AgAsS₂ (C2/c); r2SCAN; stiffness coefficient c44: 7.3 GPa; stiffness coefficient c55: 19.6 GPa; stiffness coefficient c66: 6.1 GPa; stiffness coefficient c15: -0.7 GPa; stiffness coefficient c25: 6.7 GPa; stiffness coefficient c35: -16.1 GPa
La₃Co₂Sn₄ (C2/m); r2SCAN; stiffness coefficient c44: 36.1 GPa; stiffness coefficient c55: 26.5 GPa; stiffness coefficient c66: 56.4 GPa; stiffness coefficient c15: 9.6 GPa; stiffness coefficient c25: 6.4 GPa; stiffness coefficient c35: -9.3 GPa
BaAl₂Te₄ (P4/nbm); r2SCAN+rVV10; stiffness coefficient c11: 40.4 GPa; stiffness coefficient c12: 16.4 GPa; stiffness coefficient c13: 15.9 GPa; stiffness coefficient c33: 65.9 GPa; stiffness coefficient c44: 16.9 GPa; stiffness coefficient c66: 14.4 GPa
Y₂SnSe₄ (C2/m); r2SCAN+rVV10; stiffness coefficient c46: 0.5 GPa
Ba5Cd2Sb4O2 (C2/m); r2SCAN+rVV10; stiffness coefficient c44: 37.0 GPa; stiffness coefficient c55: 19.6 GPa; stiffness coefficient c66: 34.2 GPa; stiffness coefficient c15: -2.7 GPa; stiffness coefficient c25: 6.8 GPa; stiffness coefficient c35: -6.9 GPa
Cu₂NiSn₃S₈ (R3̄m); r2SCAN; stiffness coefficient c11: 152 GPa; stiffness coefficient c12: 55.8 GPa; stiffness coefficient c13: 45.6 GPa; stiffness coefficient c33: 145 GPa; stiffness coefficient c44: 34.7 GPa; stiffness coefficient c14: 12.2 GPa
CoNi₄Pt₃ (P4/mmm); r2SCAN; stiffness coefficient c11: 348 GPa; stiffness coefficient c12: 157 GPa; stiffness coefficient c13: 202 GPa; stiffness coefficient c33: 262 GPa; stiffness coefficient c44: 136 GPa; stiffness coefficient c66: 82.3 GPa
CuGa₅S₈ (C2); r2SCAN; stiffness coefficient c11: 103 GPa; stiffness coefficient c12: 39.7 GPa; stiffness coefficient c13: 11.3 GPa; stiffness coefficient c22: 81.9 GPa; stiffness coefficient c23: 39.3 GPa; stiffness coefficient c33: 103 GPa